First-principles data

* short-circuited metal-ferroelectric-metal capacitor of P4mm PbTiO3(001) with SrO-terminated SrRuO3(001) as the metal, 17 cation planes thick, ending in TiO2, at -3% biaxial strain, cubic perovskite SrRuO3 strained to fit the film, abrupt single-domain model: LDA on r²SCAN+rVV10 geometries (remark: the same calculation in HSE06 missed its lab check; sensitive to spin; carriers spilled into the film in r2SCAN+rVV10, so barriers and fields reflect a pinned band edge, not the interface) φ_Bn at the interface where P points from the electrode into the film 1.77 eV, electron barrier height for polarization directed toward the interface -0.54 eV, p-type Schottky barrier with polarisation pointing away from the interface -0.16 eV, p-type Schottky barrier with polarisation pointing towards the interface 2.15 eV
* a shorted capacitor of tetragonal (P4mm) BaTiO3 (001) between Pt(001) electrodes, 17 cation planes thick, ending in TiO2, at -1% biaxial strain, fcc Pt strained to fit the film, abrupt single-domain model: HSE06 band edges on the r²SCAN+rVV10 line-up (remark: this method missed its lab check; sensitive to the k-mesh; carriers spilled into the film in r2SCAN+rVV10, so barriers and fields reflect a pinned band edge, not the interface) φ_Bn at the interface where P points from the electrode into the film 0.86 eV, electron barrier height for polarization directed toward the interface 0.08 eV, p-type Schottky barrier with polarisation pointing away from the interface 2.50 eV, p-type Schottky barrier with polarisation pointing towards the interface 3.27 eV
* short-circuited Au(001)/BaTiO3(001)/Au(001) capacitor with a tetragonal P4mm film, 16 cation planes thick, ending in TiO2 below and BaO above, fcc Au strained to fit the film, abrupt single-domain model, polarized toward the top interface, reached by spontaneous reversal from the opposite polarity: r²SCAN+rVV10 (remark: the same calculation in HSE06 missed its lab check; sensitive to the k-mesh; a band edge is near the Fermi level in r2SCAN+rVV10, so carriers may spill into the film) φ_Bn at the interface where P points from the electrode into the film 0.20 eV, electron barrier height for polarization directed toward the interface 0.39 eV, p-type Schottky barrier with polarisation pointing away from the interface 2.03 eV, p-type Schottky barrier with polarisation pointing towards the interface 1.84 eV
* short-circuited Al(001)/PbZr0.5Ti0.5O3(001)/Al(001) capacitor with a tetragonal P4mm film, 17 cation planes thick, ending in (Zr,Ti)O2, ordered alloy, fcc Al strained to fit the film, abrupt single-domain model: PBEsol on r²SCAN+rVV10 geometries (remark: the same calculation in HSE06 missed its lab check; carriers spilled into the film in r2SCAN+rVV10, so barriers and fields reflect a pinned band edge, not the interface) φ_Bn at the interface where P points from the electrode into the film -0.22 eV, electron barrier height for polarization directed toward the interface 0.46 eV, p-type Schottky barrier with polarisation pointing away from the interface 2.60 eV, p-type Schottky barrier with polarisation pointing towards the interface 1.92 eV